Simulation summary

Compound; Space group; Theory; Formation energy [eV/atom]
cubic RbCdF3; No. 221; HSE06; -2.6